We ran HSE06 on a neutral Ni vacancy (6-fold site) in Ni2AgAl3 [P3m1] (24-atom cell, from the pure elements) (remark: doubtful: it includes the strain energy of another functional's geometry) and found that its E_form is 1.7 eV.

We ran HSE06 on a neutral hydrogen interstitial (H_i) in PdNb2S6 [C2/m] (27-atom host supercell, chemical potentials taken from the elemental phases) (remark: doubtful: it includes the strain energy of another functional's geometry) and found that its E_form is 0.1 eV.